Within LDA, monoclinic MoZr2S6 (space group C2/m) is found to have a calculated band gap of 0.0 eV.